DFT results

Compound; Space group; Case; Method; Remark; Result
Cu (111), bare; -; reaction AlHMe2 → AlHMe* + Me* (AlHMe2 = hydridodimethylaluminium), 0.88 nm² cell, gas at 10 Pa; transition-state theory on optB88-vdW//r2SCAN+rVV10; "r2SCAN+rVV10 missed its lab check on sticking probabilities; the product can fall back, so it assumes a further step that takes 1 s; with estimated vibrations"; "log₁₀ of the net reaction rate per surface site (s⁻¹) at 150 °C, side reactions ignored -5.1; log₁₀ of the net reaction rate per surface site (s⁻¹) at 250 °C, side reactions ignored -4.3; log₁₀ of the net reaction rate per surface site (s⁻¹) at 350 °C, side reactions ignored -5.1; log₁₀ of the net reaction rate per surface site (s⁻¹) at 450 °C, side reactions ignored -6.1"
the product complex of the gas-phase ligand exchange Rh(acac)(cod) + Si2H6 → RhH(cod) + CH3C(O)CHC(CH3)OSiH2SiH3; -; "singlet; acac: acetylacetonate, cod: 1,5-cyclooctadiene"; PBE0-D3(BJ)//ωB97X-D3(BJ); not checked against measurements; enthalpy minus the summed enthalpies of the isolated reactants, all at 298 K -36.0 kJ/mol
Co grown pseudomorphically on Ir(100); -; 1 monolayer; r2SCAN+rVV10; -; "WF 4.20 eV; shortest distance between the first layer and substrate Ir atoms 2.57 Å; QTAIM (Bader) charge per atom of the first layer 0.31 e; size of the outermost atomic layer's Hirshfeld spin moment, per atom 2.13 Bohr magnetons; d-band center of the top layer relative to the Fermi level -1.80 eV"
rhombohedral La2Zn17; R-3m; r2SCAN structure; r2SCAN + SOC; -; "Sharvin conductance per unit area through the (0001) plane 0.349 ×10¹⁵ S/m²; Sharvin conductance per unit area through the (10-10) plane 0.343 ×10¹⁵ S/m²; Sharvin conductance per unit area through the (11-20) plane 0.337 ×10¹⁵ S/m²; Sharvin conductance per unit area through the (10-11) plane 0.345 ×10¹⁵ S/m²"